First-principles data

FeNi [C2/m] was studied in DFT-r2SCAN, where its imaginary part of the interband dielectric function at 0.5 eV equals 40, its imaginary part of the interband dielectric function at 0.75 eV equals 28, its imaginary part of the interband dielectric function at 1 eV equals 24, its imaginary part of the interband dielectric function at 1.25 eV equals 27, its imaginary part of the interband dielectric function at 1.5 eV equals 27 and its imaginary part of the interband dielectric function at 2 eV equals 22.

Within DFT-r2SCAN, LaNi3In2 [P-62m] is found to have a mean atoms-in-molecules (AIM) basin volume for La of 21.8 Å³, a mean atoms-in-molecules (AIM) basin volume for Ni of 15.3 Å³ and a mean atoms-in-molecules (AIM) basin volume for In of 20.3 Å³.

CaHgGa2Br8 [R-3] was studied in r2SCAN+rVV10, where its basal-plane hole effective mass equals 5.3 m₀.

PdAuSi [F-43m] was studied in DFT-r2SCAN, where its N_4d(EF) of Pd in states/(eV·Pd atom) equals 0.33, its N_5d(EF) of Au in states/(eV·Au atom) equals 0.15 and its N_3p(EF) of Si in states/(eV·Si atom) equals 0.50.

CeTe2S [Cmcm] was studied in r2SCAN+rVV10, where its N(EF) equals 0.24 per eV per atom.

Zr3Ir2Zn [Pmma] was studied in DFT-r2SCAN, where its mean imaginary part of the interband dielectric function from 800 to 2500 nm equals 34.

Within r2SCAN+U, Mn3O5F [P2/m] is found to have a theoretical E_gap of 0.00 eV.

Within r2SCAN+rVV10, C11H14N3O5P [P-1] is found to have a n(O 2p) per atom summed over filled states of 4.7, a VBM-referenced center of mass of the occupied O 2p partial DOS of -3.78 eV, a n(N 2p) per atom summed over filled states of 3.0 and a VBM-referenced center of mass of the occupied N 2p partial DOS of -4.79 eV.

Ti3NiIr2In2Al [Amm2] was studied in DFT-r2SCAN, where its N(EF) equals 0.20 per eV per atom.

AcAl(PO4)2 [C2/m] was studied in DFT-r2SCAN, where its P–O nearest-neighbor distance equals 1.50 Å, its Al–O nearest-neighbor distance equals 1.81 Å and its Ac–O nearest-neighbor distance equals 2.60 Å.

Ta2Ga3 [C2/m] was studied in DFT-r2SCAN, where its small-sphere absorption in water over the 400–700 nm range equals 11 μm²/μm³ and its small-sphere absorption in water over the 700–1350 nm range equals 4.3 μm²/μm³.

Within DFT-r2SCAN, YTiFe4 [F-43m] is found to have a formation energy from the elements of -0.08 eV/atom.

KCdBO3 [P63/mmc] was studied in DFT-HSE06, where its theoretical minimum direct energy gap equals 4.02 eV and its theoretical E_gap with SO coupling equals 4.02 eV.

Within r2SCAN+rVV10, BaMg2As2 [Pnma] is found to have a m*_DOS (electrons) of 0.64 m₀, an effective density of states in the conduction band at 300 K of 1.3e+19 per cm³, a gap to the next-higher conduction band of 0.26 eV, a valence-band hole effective mass of 0.79 m₀, a hole density-of-states effective mass of 0.92 m₀ and a VB effective density of states at 300 K of 2.2e+19 per cm³.

Within DFT-HSE06, SrAtF [P4/nmm] is found to have a theoretical minimum direct energy gap of 4.21 eV, a theoretical E_gap with SO coupling of 3.26 eV and a theoretical direct band gap with SOC of 3.26 eV.

Within DFT-r2SCAN, ZrTiCu2Si4 [P4mm] is found to have a shear modulus μ of 94.0 GPa, a tensile modulus of 230 GPa, a Poisson's ratio of 0.22, a D_calc of 5.41 g cm⁻³, a K of 138 GPa and a universal anisotropy of 0.45.

TcBr4 [Pbca] was studied in r2SCAN+rVV10, where its B/G equals 1.50, its longitudinal wave speed cL equals 2.50 km s⁻¹, its transverse sound velocity equals 1.48 km s⁻¹, its vm equals 1.64 km s⁻¹, its Debye temperature θD equals 159 K and its κ_min equals 0.32 W/(m·K).

Within DFT-r2SCAN, Ca4PdAg2 [R-3m] is found to have a R(450 nm) of 50 %, a R(550 nm) of 66 %, a R(633 nm) of 68 % and a R(650 nm) of 69 %.

HfZrTa4 [F-43m] was studied in DFT-r2SCAN, where its N(EF) equals 1.89 per eV per atom.

Within DFT-r2SCAN, Bi5Al2O12 [C2/m] is found to have a Vzz at the Al nucleus of 1.11 ×10²¹ V/m², an asymmetry parameter η of the Al EFG tensor of 0.92, an unsigned quadrupole coupling constant (QCC) of Al of 3.93 MHz and a frequency of the uppermost Al NQR line of 1.05 MHz.

BaPdZnSi2 [I-4m2] was studied in DFT-r2SCAN, where its wavelength of the reflectance dip equals 530 nm and its R at the reflectance dip equals 40 %.

Within r2SCAN+rVV10, C38H32As2 [C2] is found to have a mean atoms-in-molecules (AIM) basin volume for C of 11.5 Å³, a mean atoms-in-molecules (AIM) basin volume for H of 7.1 Å³ and a mean atoms-in-molecules (AIM) basin volume for As of 23.5 Å³.

C10H11F4N3O6 [C2] was studied in r2SCAN+rVV10, where its electron effective mass along [010] equals 9.4 m₀.

MgMn2FeC [P4/mmm] was studied in DFT-r2SCAN, where its average QTAIM charge of Mg equals 1.53 e, its average QTAIM charge of Mn equals 0.17 e, its average QTAIM charge of Fe equals -0.10 e and its average QTAIM charge of C equals -1.75 e.